First-principles data

Hf2 Mg2 Pt3 in No. 166, (10-11) slab, 11.7 Å thick layer | r²SCAN | specific surface energy 1.8 J m⁻²
Ac8 Mg4 N1 Ni4 O23 in No. 99 | CAM-B3LYP | theoretical widest gap in the density of states around EF 1.997 eV | largest local spin magnetic moment μ_spin 0.753 Bohr magnetons
Ge1 Se1 Sn1 Te1 in No. 9, (010) slab, 12.6 Å thick layer | HISS (remark: doubtful: it includes the strain energy of another functional's geometry) | specific surface energy 0.2 J m⁻²
Co8 Pt1 in No. 139, neutral interstitial H, supercell of 27 atoms, under platinum-rich conditions | r²SCAN | formation energy E_f 0.4 eV
Al6 Ir2 Nb1 Ta3 in No. 156 | r²SCAN | formation energy from the elements -0.7 eV atom⁻¹
D022 MoNi3, neutral antisite Mo on the Ni sublattice (site 1 of 2), simulation box of 36 atoms | HSE06 | N(E) within ~0.4 eV of EF 0.539 states/eV per atom
Ga1 Hf1 Ti1 Zn1 in No. 119 | PET-OMAD-S (machine-learned potential) | volume 16 Å3/atom
Ge2 In1 Pd7 in No. 139 | HSE06 | N(E) within ~0.2 eV of EF 0.245 states/eV per atom